Calculations on the Mg(B)–B(N) pair in h-boron nitride (at the measured lattice, charge 0, spin 1/2, about C1 symmetry, nucleus: Mg with 3 N at 1.92 to 2.15 Å, part of the defect, 2.28 Å from the atom with the most spin) with PBEsol on HSE06 geometries yield a quadrupole coupling eQVzz/h of ²⁵Mg of 18.4 MHz and a net spin on the atom (in its Voronoi cell) of 0.070 electrons. Calculations on perovskite BaTiO3 with 1 Na for Ba and 1 Ta for Ti in 8 formula units (one quasi-random cell, stress-free, space group Cm, pseudocubic axes a ≤ b ≤ c) with DFT-LDA (remark: not checked against measurements) yield a lattice constant a of 3.946 Å, a lattice constant b of 3.946 Å, a lattice constant c of 3.951 Å, a volume per formula unit of 61.52 Å³, a mean bond angle at the anions that join octahedra of 174.2 degrees and a largest deviation of a cell angle from 90° of 0.1 degrees. Calculations on polar orthorhombic (Pca21) HfO2 with Er on 6.25% of the cation sites and compensating vacancies on 1.56% of the O sites ((001) film at +2% biaxial strain, one quasi-random Hf30Er2O63 cell, lowest unconstrained path found for polarization reversal in 32 formula units) with r2SCAN+rVV10 (remark: the saddle is unconfirmed; 4f levels left out) yield a volume per cation site (at the transition state) of 34.73 Å³ and a calculated band gap (at the transition state) of 4.05 eV. With r2SCAN+rVV10, we obtain for a substrate-free film of 6 cation layers cut parallel to (0001) from a wurtzite-type ZnO crystal (P63mc) (2×2 cell, with 1 × (O²⁻ added on the positive face and O²⁻ taken off on the negative face) per 36 Å² cell) (remark: not checked against measurements) a mean bond length of O bound to 3 cations (at the polarization's negative face) of 1.87 Å and a mean Bader charge of O bound to 3 cations (at the polarization's negative face) of -1.20 e. Calculations on a surface O atom (bonded to Si, and to V of the adsorbate; accepting an H bond from O; 0.6 Å below the adsorbate-free surface's top heavy atom; one of 2 alike) beside the adsorbed product of the step O-H* + O-VO(OiPr)2* → (O)2VO(OiPr)* + iPrOH (earlier: VO(OiPr)3 binds at O-H and loses OiPr as iPrOH) on amorphous SiO2 with 4.1 OH groups/nm² (coverage 0.69 per nm²) with r2SCAN+rVV10 (remark: one small patch, and a learned potential made the glass; the surface is metastable, as it has a lower form; the product may have lower forms) yield a bond length O-Si of 1.64 Å, a bond length O-V (to the adsorbate) of 1.82 Å and a hydrogen-bond length from H to its acceptor (accepted from O) of 1.79 Å. Calculations on an unsaturated bond on a Si atom bonded to three C atoms, close to the interface of SiO2 on 4H-SiC(1-100) (0.2 Å into the 4H-SiC from interface 1, total charge 0, reaction: Si• + H2O → Si-OH + H) with r2SCAN + harmonic transition-state theory (remark: one path at one site in one model; the products have a lower arrangement; only H's modes are counted; no tunnelling; not checked against measurements) yield a kinetic isotope effect on the reverse rate, hydrogen over deuterium (at 125 °C) of 1.4 and a kinetic isotope effect on the reverse rate, hydrogen over deuterium (at 400 °C) of 1.4. With r2SCAN+rVV10 with HSE06 band edges, we obtain for a Rh(Al) center in ordered AlSb0.5As0.5 (P-4m2, No. 115) (an ordered alloy) a lowest stable charge of -1 e. With ωB97M-V/SMD//B3LYP-D4, we obtain for the aqueous cleavage of the Si-N bond of Si(NHSiH3)3-NH2 (a cluster model of silicon nitride) by NH3 (3 further explicit waters, etchant at 1 mol/L, associative path) (remark: this method missed its lab check; the change with temperature is unreliable; ωB97M-V's Si-N barriers are far below those from measured etch rates) a Gibbs energy barrier at 80 °C (largest rise from the reactants or any minimum reached first) of 86.5 kJ/mol and a log10 of the Eyring rate per bond in s⁻¹ (80 °C, 1 mol/L of etchant) of 0.1. Calculations on the gas-phase reaction MoCp2 + cyclo[NHSiH2NHSiH2] → MoH(cyclo[NSiH2NHSiH2])Cp2 (second reactant: a molecular model of a silazane ring of two Si; surface modeled: silicon nitride) with r2SCAN-D4//ωB97X-D3(BJ) (remark: not checked against measurements; a structure keeps a stray imaginary mode) yield an activation enthalpy at 298 K (from separated reactants, singlet path) of 21.4 kJ/mol. Calculations on a Ni(C) center in cubic diamond (carbon) (charge -1, spin 3/2, about Td symmetry, nucleus: Ni with 4 C at 1.77 Å, part of the defect and with the most spin) with HSE (remark: transition-metal guests' couplings missed their lab check; the orbital term is left out, and may be large) yield an axial ⁶¹Ni hyperfine coupling b (A∥ = a + 2b) of 0.00 MHz. Calculations on Al on Si's site next to a vacancy of C in 4H-SiC (P63mc) (on the hexagonal site of Si and the quasi-cubic site of C, net spin 0 μB at charge -1 and 1 μB at charge -2, in a metastable form at charge -1) with DD-r2SCAN (remark: the spin is unsure; a lower electronic state was found; such values missed their lab check) yield a vertical photoionization energy (electron release from charge -2) of 0.97 eV and a vertical emission energy if radiative (hole capture at charge -2) of 2.54 eV. Calculations on an Al atom (in C2H5Al; bonded to C, and to 3 O of the surface) of the adsorbed product of the step O-H* + O-AlEt2* → (O)2AlEt* + C2H6 (earlier: AlEt3 monomer binds at O-H and loses Et as C2H6) on amorphous InGaZnO4 with 6.9 OH groups/nm² (coverage 0.86 per nm²) with r2SCAN ΔSCF on r2SCAN+rVV10 geometries (remark: not checked against measurements; one small patch, and a learned potential made the glass; the surface is metastable, as it has a lower form; the product may have lower forms) yield a core-level Al 2p3/2 binding-energy shift (relative to Al bonded to 3 C in gaseous AlEt3) of -0.90 eV, an initial-state part of the Al 2p3/2 shift (relative to Al bonded to 3 C in gaseous AlEt3) of 0.05 eV and a final-state (screening) part of the Al 2p3/2 shift (relative to Al bonded to 3 C in gaseous AlEt3) of -0.95 eV. With HSE06 on r2SCAN geometries, we obtain for an O atom (bonded to 4 In at 2.08 to 2.24 Å) in amorphous In2O3 (defect-free, quenched sample 7) (remark: such values missed their lab check; a learned potential made the glass) a quadrupole coupling C_Q of ¹⁷O of 2.65 MHz. With HISS, we obtain for S on O's site next to a vacancy of O in β-Ga2O3 (C2/m) (on the O site with 3 Ga neighbours at a mean 1.91 Å and the O site with 3 Ga neighbours at a mean 1.91 Å, net spin 1 μB at charge +1 and 0 μB at charge 0, in a metastable form at charge 0) (remark: one charge is never the lowest (negative U); such values missed their lab check) a vertical emission energy if radiative (electron capture at charge +1) of 0.26 eV and a vertical photoionization energy (electron release from charge 0) of 3.69 eV. With HSE, we obtain for the Ga(Hf)–F(O) pair in ordered Hf0.5Zr0.5O2 (Pc, No. 7) (polar orthorhombic phase, Hf and Zr in alternate (001) planes, charge +1, spin 1/2, on the O site with 2 Hf and 1 Zr at a mean 2.11 Å, about C1 symmetry, nucleus: O with 1 Ga at 1.95 Å and 2 Zr at 2.05 to 2.20 Å, 2.76 Å from the atom with the most spin) (remark: a lower, rearranged state exists) a principal ¹⁷O hyperfine value (smallest in size) of 0.54 MHz, a principal ¹⁷O hyperfine value (middle in size) of 0.88 MHz, a principal ¹⁷O hyperfine value (largest in size) of -13.8 MHz and a core-polarization part of the isotropic ¹⁷O hyperfine coupling of 3.75 MHz. Calculations on the formation of Ir(CH3C(O)CHC(CH2)O)(acac)2* + H* from Ir(acac)3* on Ir(100) (acac: acetylacetonate) with r2SCAN+rVV10//rev-vdW-DF2 (remark: the same calculation in rev-vdW-DF2 missed its lab check) yield an activation barrier from the adsorbed reactant of 0.62 eV and an energy of the transition state relative to the gas-phase reactant of -3.30 eV.